Calculated properties

When MnO4Pr in P2_1/c is calculated with HSE06 hybrid DFT (remark: 4f levels left out), the computed minimum direct band gap is 2.99 eV and the computed band gap including spin-orbit coupling is 2.99 eV.